Calculated properties

| Crystal | Space group | System | Method | Result |
|---|---|---|---|---|
| Hf<sub>2</sub>ZrRuN<sub>4</sub> (hafnium zirconium ruthenium nitride) | No. 47 | -1.6% equibiaxial strain in (001) | PBE | density of states within about 0.2 eV of the Fermi level 0.354 states/eV per atom; energy relative to the unstrained cell 9.386 meV/atom; mean in-plane stress, positive in tension -8.226 GPa |
| rutile VO<sub>2</sub> | - | +1% equibiaxial strain in (001) | PBEsol | density of states within about 0.2 eV of the Fermi level 0.526 states/eV per atom; spin polarisation near the Fermi level 77.73 %; largest spin moment on one atom 1.001 μB; energy relative to the unstrained cell 2.488 meV/atom; mean in-plane stress, positive in tension 4.361 GPa |
| NbCr<sub>2</sub>Si<sub>6</sub> (niobium chromium silicide) | No. 21 | +1% equibiaxial strain in (001) | PBE | density of states within about 0.2 eV of the Fermi level 0.436 states/eV per atom; energy relative to the unstrained cell 2.859 meV/atom; mean in-plane stress, positive in tension 3.676 GPa |
| Fe<sub>2</sub>PCl | - | 2D slab, uniaxial strain of +1% parallel to the shortest primitive vector | PBE | density of states within about 0.2 eV of the Fermi level 0.569 states/eV per atom; spin polarisation near the Fermi level -4.17 %; largest spin moment on one atom 2.575 μB; energy relative to the unstrained cell 0.030 meV/atom; uniaxial stress, positive in tension -0.017 N/m |